First-principles data

compound; symmetry; system; method; result
tetragonal Ca₂Cu₄GaSi₃; No. 115; neutral Ca-site vacancy, 30-atom simulation cell; hybrid DFT (HSE06); near-Fermi-level density of states (DOS, window half-width ≈ 0.4 eV) 0.351 states/eV per atom
hexagonal Ir₂Co₃; No. 187; -; DFT (LDA); "near-Fermi-level density of states (DOS, window half-width ≈ 0.4 eV) 1.339 states/eV per atom; degree of spin polarisation around E_F 0.54 %; max. atomic spin moment m_s 1.656 μ_B"
monoclinic Tl₂Cu₂HfSe₄; No. 12; (010) facet, film thickness 3.8 Å; DFT-PBEsol; specific surface energy 0.32 J/m^2
Ga5Al2As4Sb3; P1; neutral Sb-on-Ga antisite (site 5 of 5), 42-atom cell; hybrid DFT (HSE06); "calculated gap between the highest occupied and lowest unoccupied levels 0.185 eV; total spin magnetic moment of the cell 0.000 μ_B; max. atomic spin moment m_s 0.000 μ_B"